Computed values

trigonal PdAu3In3Sn3 (11-20) [P3m1, No. 156], 8.9 Å slab / DFT-PBEsol (remark: doubtful) / DOS near EF (about ±0.2 eV): 0.460 states/eV per atom
Sb3Se4 [C2/m] / DFT (LDA) (remark: doubtful: the cells may differ in a second way, such as a distortion that only some of them made, so their differences needn't come from the stated change) / DOS near EF (about ±0.2 eV): 0.290 states/eV per atom
Ba3Ca [P4/mmm], (110) surface, 6.8 Å film / DFT-r2SCAN / DOS near EF (about ±0.2 eV): 1.474 states/eV per atom
tetragonal Co3CuAl4 (1 1 0) [P4/mmm, No. 123], 4.0 Å slab / DFT-r2SCAN / DOS near EF (about ±0.2 eV): 0.891 states/eV per atom
tetragonal ZrTi2Fe3 (1 1 0) [P4/mmm, No. 123], 4.2 Å slab / BEEF-vdW (remark: doubtful) / DOS near EF (about ±0.2 eV): 1.272 states/eV per atom / spin polarization ratio near the Fermi energy: -42.53 % / largest local spin magnetic moment μ_spin: 1.417 μ_B
Pt6Ni2Al [C2/m], (001) surface, 7.7 Å film / r2SCAN+rVV10 / DOS near EF (about ±0.2 eV): 0.857 states/eV per atom / spin polarization ratio near the Fermi energy: -20.79 % / largest local spin magnetic moment μ_spin: 0.990 μ_B
hexagonal HfZrAsP (11-20) [P-6m2, No. 187], 5.5 Å slab / DFT-HSE06 / DOS near EF (about ±0.2 eV): 0.302 states/eV per atom
Ra2Sn [Fm-3m] / DFT-PBEsol (remark: doubtful) / DOS near EF (about ±0.2 eV): 0.399 states/eV per atom
tetragonal Y4ScAu5 [P4/mmm, No. 123] / HISS / DOS near EF (about ±0.2 eV): 0.456 states/eV per atom
rhombohedral TaMo6 [R-3, No. 148] / OFR2 / DOS near EF (about ±0.2 eV): 0.515 states/eV per atom
tetragonal V3Te2 [I4/mmm, No. 139] / r2SCAN+rVV10 / DOS near EF (about ±0.2 eV): 0.732 states/eV per atom
tetragonal Sc2HfRu3 (1 0 1) [P4/mmm, No. 123], 12.1 Å slab / rev-vdW-DF2 / DOS near EF (about ±0.2 eV): 0.690 states/eV per atom
rhombohedral BaRh2In (11-20) [R-3m, No. 166], 9.2 Å slab / vdW-DF3-opt2 / DOS near EF (about ±0.2 eV): 0.707 states/eV per atom
AuAg4, (001)-oriented slab, around 10 Å thick, {100} surface in the parent cubic setting, substitutional Li on the outermost Ag sites / mBEEF / DOS near EF (about ±0.2 eV): 0.320 states/eV per atom
monoclinic Ca4PdIn (0 0 1) [C2/c, No. 15], 11.2 Å slab / vdW-DF2 / DOS near EF (about ±0.2 eV): 0.646 states/eV per atom
monoclinic Ag2Al (0 0 1) [C2/c, No. 15], 9.2 Å slab / DFT-PBEsol / DOS near EF (about ±0.2 eV): 0.357 states/eV per atom